Simulation summary

formula	symmetry	system	theory	density of states within about 0.4 eV of the Fermi level [states/eV per atom]	spin polarisation near the Fermi level [%]	net spin moment of the cell [μB]	largest spin moment on one atom [μB]
S8 Ta2 V1 W1	Pmm2, No. 25	S-site Te (Te_S) (next to 1 Ta and 2 V), 1 in 16	r2SCAN+D3(BJ)-ATM	0.287	-5.94	3.91	1.308